Calculated properties

Crystal & System & Functional & Remark & Result \\
\hline
saddle point for O migration into the Pd(111) surface & 6 O adatoms per cell (10.1 per nm²), the least tightly bound one between its lowest-energy adsorbed and absorbed (up to 2.15 Å deep) states, the rest staying on the surface & rev-vdW-DF2 & the highest saddle may be that of a move along the surface; the saddle leads to a state with another adatom moved & largest displacement of a host atom (in the cell, from all its O atoms together) 1.03 Å; strain energy of the host lattice (in the cell, from all its O atoms together) 1.24 eV \\
(101) face of α-cristobalite (SiO$_{2}$) bearing 4.9 single silanols (≡Si–OH) per square nanometre & reaction O-AlMe2* + tBuOH → O-AlMe(OtBu)* + CH4 (co-reactant's ligand exchange; following O-H* + AlMe3 → O-AlMe2* + CH4; the grafted Al is bonded to one O and one OH of the surface), simulation cell of area 1.63 nm² & r²SCAN+rVV10 & this method missed its lab check on barriers & activation barrier (from the adsorbed state) 0.80 eV; transition-state energy (relative to the separated reactants) -0.38 eV; reverse barrier (from the adsorbed products) 1.11 eV \\